[HSE06 hybrid DFT] RuZnSn4 (space group I4/mcm), Ag substituting for Ru, 1 in 4: ΔE_sub = 2.77 eV
[DFT-LDA] CaCoF₄ (space group I4₁/a), (001) slab, 8.2 Å slab: highest spin magnetic moment among all atomic sites = 2.726 μ_B
[HISS] YAlGeO5 (space group Pbam), Mg substituting for Al, 1 in 4: calculated largest E_g near the Fermi energy = 4.093 eV, calculated highest occupied to lowest unoccupied eigenvalue gap = 2.834 eV, M_tot per cell = 1 μ_B, highest spin magnetic moment among all atomic sites = 0.455 μ_B
[DFT (PBEsol)] HfSiC2 (space group P3m1), neutral Hf vacancy (site 2 of 4), 48-atom cell, from the pure elements (remark: doubtful: the cell isn't fully relaxed): formation energy = 8.33 eV
[mBEEF] Li₂TeI₆, sheet: VBM depth below vacuum = 6.80 eV
[BEEF-vdW] Sc4Ni6SnGe3 (space group Pm): atomic volume = 15.8 Å3/atom
[r2SCAN meta-GGA] NbRhCoGa (space group F4̄3m), (110) slab, 8.6 Å slab: density of states N(E) averaged over approximately E_F ± 0.2 eV = 0.469 states/eV per atom, spin polarisation near the Fermi level = 7.36 %, highest spin magnetic moment among all atomic sites = 1.478 μ_B
[PBEsol+DMFT] Ta₃Ni₂ (space group I4/mmm), (110) slab, 6.7 Å slab: largest paramagnetic-state d-shell local moment at long times = 0.083 μ_B, largest instantaneous d-shell magnetic moment = 1.051 μ_B, quasiparticle mass enhancement factor m*/m_b = 1.086
[r²SCAN+D3(BJ)-ATM] Sr₂ZnSb₂ (space group Ibam), Te at the Sb position, 1 in every 12 substituted (remark: doubtful: it includes the strain energy of another functional's geometry): ΔE_sub = -0.59 eV
[EV93] ScCoFeGe2 (space group I-4m2): density of states N(E) averaged over approximately E_F ± 0.2 eV = 0.588 states/eV per atom
[SevenNet-0 (machine-learned potential)] Sc₅Bi (space group Cmmm): ΔE_f = -0.29 eV/atom
[DFT (PBEsol)] Pb₅S₂Se₃ (space group Immm) (remark: without LO-TO splitting): highest optical phonon frequency at Γ = 191 cm-1
[r2SCAN meta-GGA] LuTeH (space group P6̄m2), (112̄0) slab, 3.9 Å slab: calculated E_g (direct) = 1.040 eV
[optB88-vdW] NbMo₃ (space group R3̄m), (0001) slab, 4.6 Å slab: density of states N(E) averaged over approximately E_F ± 0.2 eV = 1.216 states/eV per atom
[r²SCAN+rVV10] RbCoBiCl₆ (space group P312), (112̄0) slab, 13.4 Å slab: net spin moment = 0.33 μ_B/atom
[r2SCAN meta-GGA] TiCoSi (space group P6̄2m): density of states N(E) averaged over approximately E_F ± 0.4 eV = 0.631 states/eV per atom